{"formula": "monoclinic ZrHf2O6", "sg": "P21/c, No. 14", "xc": "r²SCAN", "lowest optical vibration at Γ [cm⁻¹]": 63, "highest vibration at Γ, with the longitudinal shift [cm⁻¹]": 804}
{"formula": "Cd14SnSe16", "sg": "Cm", "xc": "r²SCAN+rVV10", "lowest optical vibration at Γ [cm⁻¹]": 29, "highest vibration at Γ, with the longitudinal shift [cm⁻¹]": 243}